a free-standing (001) film of 6 cation layers cut from polar orthorhombic (Pca21) Hf0.5Zr0.5O2 (polar axis c, Hf and Zr in alternate planes, 1×2 cell, with 2 × (OH⁻ added on the positive face and H⁺ added on the negative face), doped with 1 Ge for Hf per 53 Å² cell, dopants in the outermost cation layer at the polarization's positive face) was studied in r2SCAN on r2SCAN+rVV10 geometries (remark: the same calculation in r2SCAN+rVV10 missed its lab check), where its segregation energy from the film's middle (negative if favorable) equals -1.133 eV per Ge.